DFT results

crystal  system  method  remark  result
amorphous Hf74Ti18Si8 oxide  -  r2SCAN+rVV10  a learned potential made the glass  ρ 7.846 g/cc; Young's modulus 127.304 GPa; mean coordination of the cations 6.010; mean bond length 2.048 Å; energy of formation -3.575 eV per atom
non-crystalline Hf0.67Al0.27Zr0.06O1.86  -  r2SCAN+rVV10  a learned potential made the glass  average Z*(Al) 3.06 e; average Z*(Hf) 4.91 e; average Z*(O) -2.36 e; average Z*(Zr) 5.03 e
non-crystalline O-Si (33.3 at.% Si, balance O)  Fe_Si center  HSE06  this method missed its lab check; a learned potential made the glass; HSE06 spreads holes too much in silica  SD of vertical charge transition level from E_VBM across defect sites (q: +1 → 0) 0.16 eV; SD of vertical charge transition level from E_VBM across defect sites (q: 0 → -1) 0.29 eV; SD of vertical charge transition level from E_VBM across defect sites (q: -1 → 0) 0.12 eV; SD of vertical charge transition level from E_VBM across defect sites (q: -2 → -1) 0.34 eV
non-crystalline O-La (40 at.% La, balance O)  Al_i center  HSE06  this method failed its lab check; a learned potential made the glass  σ of ε(+3/+1) − E_VBM over sites 0.24 eV